Simulation summary

BaAu2InSn in P4/nmm, (110) surface, 4.9 Å film
functional: r²SCAN
E_vac − E_F: 3.38 eV

tetragonal BaSn2Ge2(100) surface in I4/mmm, 9.8 Å film
functional: mBEEF
E_vac − E_F: 3.64 eV

tetragonal YInBi2(110) surface in P4/mmm, 8.8 Å film
functional: GGA-PBEsol
E_vac − E_F: 3.84 eV

Ta2Se, 2D sheet
functional: r2SCAN+SOC
E_vac − E_F: 3.66 eV

rhombohedral MgIr2Zn6(11-20) surface in R-3m, 14.6 Å film
functional: HSE06
E_vac − E_F: 3.85 eV

ScPtAg in P4/nmm, (001) surface, 8.7 Å film
functional: TM
E_vac − E_F: 4.64 eV

orthorhombic HfWTi2O8(010) surface in Cmmm, 10.0 Å film
functional: GGA-PBEsol
E_vac − E_F: 4.23 eV

orthorhombic plutonium(010) surface in Fddd, 6.9 Å film
functional: optB86b-vdW
E_vac − E_F: 3.42 eV

monoclinic Sn2Si5C(010) surface in Cm, 7.7 Å film
functional: LDA
E_vac − E_F: 4.87 eV

orthorhombic Ti2Ga(001) surface in Cmcm, 6.8 Å film
functional: LDA
E_vac − E_F: 4.39 eV

trigonal Mn2Ga2Si(0001) surface in P-3m1, 10.0 Å film
functional: HSEsol
remark: doubtful
E_vac − E_F: 4.99 eV

orthorhombic AuAg4In(100) surface in Cmmm, 4.1 Å film
functional: LDA
remark: doubtful: the k-mesh, or the interpolation on it, may be too coarse
E_vac − E_F: 4.68 eV

trigonal SnHgS2(11-20) surface in P-3m1, 10.9 Å film
functional: SOGGA
E_vac − E_F: 4.57 eV

tetragonal Ti5Au2Al(100) surface in I4/mmm, 10.0 Å film
functional: r2SCAN+SOC
E_vac − E_F: 4.07 eV

TiIrCoGe in I-4m2, (100) surface, 5.8 Å film
functional: GGA-PBEsol
E_vac − E_F: 4.33 eV

orthorhombic SrNi2Ga2(010) surface in Fddd, 7.8 Å film
functional: LDA
E_vac − E_F: 3.75 eV

Sc6Se2S3 in C2/m, (010) surface, 11.0 Å film
functional: r²SCAN
E_vac − E_F: 3.23 eV

tetragonal Mg3PtAu2(101) surface in P4/mmm, 6.0 Å film
functional: GGA-PBEsol
E_vac − E_F: 3.89 eV

monoclinic HfTiSe3Te in Pm, 2D sheet, 1 layer
functional: LDA
remark: doubtful
E_vac − E_F: 5.25 eV

Hf2ZrS4Se2, neutral Zr vacancy defect in a sheet, 36-atom cell
functional: mBEEF
E_vac − E_F: 6.85 eV

MgTiIrAl in F-43m, (110) surface, 17.5 Å film
functional: WC
E_vac − E_F: 4.11 eV

monoclinic Zr3Zn4In2(010) surface in C2/m, 8.8 Å film
functional: GGA-PBEsol
E_vac − E_F: 4.38 eV

orthorhombic PdNi2B(001) surface in Cmcm, 10.0 Å film
functional: optB88-vdW
E_vac − E_F: 4.01 eV

cobalt sesquiselenide, slab model of the (0001) surface, about 10 Å thick
functional: GGA-PBEsol
remark: doubtful: the cells may differ in a second way, such as a distortion that only some of them made, so their differences needn't come from the stated change
E_vac − E_F: 4.81 eV

SnZnSSe, Br substituting for Se in a sheet, 11.1% Br
functional: r²SCAN
remark: doubtful
E_vac − E_F: 4.26 eV

Heusler ScPd2Al(110) surface, 8.9 Å film
functional: GGA-PBEsol
E_vac − E_F: 4.03 eV

YSc2N in R-3m, (11-20) surface, 6.5 Å film
functional: r2SCAN+D3(BJ)+SOC
E_vac − E_F: 3.11 eV

tetragonal HfCoSi(100) surface in P4/nmm, 5.5 Å film
functional: HISS
E_vac − E_F: 4.05 eV

CaIrIn2 in Cmcm, (010) surface, 10.4 Å film
functional: r²SCAN
E_vac − E_F: 2.71 eV

CaAuGa, slab model of the (100) surface, about 8 Å thick (on the ordered crystal's own axes)
functional: rev-vdW-DF2
E_vac − E_F: 3.03 eV

monoclinic Y4CoPd(001) surface in C2/c, 5.1 Å film
functional: r²SCAN
E_vac − E_F: 2.81 eV

tetragonal Ag3CuAl3(110) surface in I4mm, 10.5 Å film
functional: r2SCAN+rVV10
remark: doubtful: the k-mesh, or the interpolation on it, may be too coarse
E_vac − E_F: 4.53 eV